Formula & Symmetry & Case & Method & Remark & Result \\
\hline
wurtzite GaN & P63mc & P on N's site next to P on N's site, charge +1, spin 1/2, about Cs symmetry, nucleus: Ga with 4 N at 1.94 to 1.96 Å, 3.3 Å from the atom with the most spin, mean of 2 alike & DFT-HSE06 & this charge is never the stable one & ⁶⁹Ga quadrupolar coupling constant C$_{Q}$ 5.13 MHz; quadrupole asymmetry parameter 0.27; spin density integrated over the atom's Voronoi cell 0.000 electrons; PAW-sphere p spin population of the atom 0.001 electrons; N$_{d}$↑ − N$_{d}$↓ in the atom's PAW sphere 0.001 electrons \\
amorphous SiO$_{2}$ (4.1 OH/nm²) & - & etch step (*O)3SiF + HF(g) → (*O)2SiF2 + *OH (HF breaking the Si-O back bond), at a site where one Si atom starts bonded to F at 1.59, O at 1.60, O at 1.63, O at 1.63 Å, 1.45 nm² cell & RPBE//r2SCAN+rVV10 & r2SCAN+rVV10 missed its lab check on barriers; one patch of a glass that a learned potential made; one site of one small amorphous model; the reference surface relaxed to a lower form; the surface is metastable, as it has a lower form & intrinsic activation energy (relative to the adsorbed reactant) 1.16 eV \\